| compound | space group | case | method | result |
|---|---|---|---|---|
| Ag-In-Sn compound AgInSn2 | P4/mmm, #123 | (110) surface, thickness t = 4.7 Å | DFT-r2SCAN | mean NN distance 3.026 Å; slab thickness between the outermost nuclei 2.370 Å; minimum interatomic distance 2.926 Å |
| titanium niobium germanide (TiNbGe) | I4/mmm, #139 | (001) surface, thickness t = 14.2 Å | vdW-DF2 | work function Φ 3.91 eV |
| magnesium beryllium sulfide (MgBe2S3) | Cc, #9 | (010) surface, thickness t = 16.4 Å | PET-OMat-S (machine-learned potential) | specific surface energy 0.54 J/m² |
| ZrSi2O6 | C2/c, #15 | - | r²SCAN+rVV10 | cell volume per atom 12.7 Å³/atom |
| ordered CdS0.25Se0.25Te0.5 | Amm2, #38 | neutral Cd-on-Te antisite (Cd_Te), supercell of 32 atoms | vdW-DF2 | computed largest energy gap near the Fermi level 0.370 eV; computed energy gap between occupied and unoccupied states 0.370 eV |
| ordered Hf0.5Ti0.5NiCuGa | P-4m2, #115 | neutral Hf vacancy (V_Hf), pure-element reservoirs, 32-atom supercell | DFT-r2SCAN | energy of formation 0.88 eV |
| Sr2PtAl | R3m | (11-20) surface, 4.3 Å film | DFT-PBEsol | computed energy band gap 0.00 eV |
| lead osmium oxide (PbOsO3) | I41/amd, #141 | neutral Pb vacancy (V_Pb), supercell of 40 atoms | DFT-HSE06 | density of states within about 0.4 eV of the Fermi energy 0.435 states/eV per atom |